Simulation summary

* VPd2Zn (P4/mmm, tetragonal): PBEsol (remark: without LO-TO splitting) highest-frequency Γ mode without LO–TO splitting 274 cm⁻¹
* In4PSb3 (Cm, monoclinic): PET-OMat-S (machine-learned potential) atomic volume 33.9 A^3/atom
* Cs2Mg2Zn6AsP5 (Fmm2, orthorhombic): r2SCAN mh* (harmonic average over directions) 0.438 mₑ, energy of mixing ΔE_mix (reference states: CsMgZn3As3 and CsMgZn3P3, both in space group Pmm2) 5.189 meV/atom
* V2CSi (P63/mmc, hexagonal), neutral Si vacancy defect, cell size N_atoms = 32: PBEsol DOS within ~0.4 eV of EF 0.595 states/eV per atom
* Zr2Ge (P31m, trigonal), neutral Zr vacancy defect (11-fold site), cell size N_atoms = 27: HISS DOS within ~0.4 eV of EF 0.530 states/eV per atom
* W2Rh9Zn (P4/mmm), Li substituting for Zn, 1 in 4: r²SCAN+D3(BJ)-ATM substitution energy 0.51 eV
* RuCo2Ag (P3m1, trigonal): r2SCAN calculated band gap 0.00 eV
* Hf5MoN6 (P-62m, hexagonal), (10-10) facet, 4.6 Å slab: PBEsol electron work function 3.76 eV
* Cu6BiO8 (Fm-3m, cubic), neutral Cu self-interstitial, cell size N_atoms = 30: r2SCAN maximum atomic displacement in the host lattice 0.069 Å
* AlV3O6 (Cm, monoclinic): r2SCAN net magnetization 0.60 Bohr magnetons per atom
* Cd6S5Se (Pmmm, orthorhombic): PBEsol DOS within ~0.4 eV of EF 0.230 states/eV per atom
* tavorite-type HFeSO5 (C2/c, monoclinic): PBEsol+DMFT (remark: not the ground state) highest long-lived on-site d-electron moment in the paramagnetic (PM) phase 4.720 μ_B, largest instantaneous d-shell moment m_inst 4.746 μ_B